Simulation summary

## surface obtained by adding 4.8 S atoms per nm² to bare Mo(110), recoil ejection of MoS from the surface, whole-group outward normal kick of MoS (shared ligands counted), surface bonds 10 Mo-Mo + 1 Mo-S + 2 S-Mo, Mo depth 1.74 Å below the highest atom, 0.84 nm² cell at 0 K
r2SCAN results
mean Bader charge of the Mo bonded to it (before the kick): 0.14 e
mean Bader charge of the S bonded to it (before the kick): -0.81 e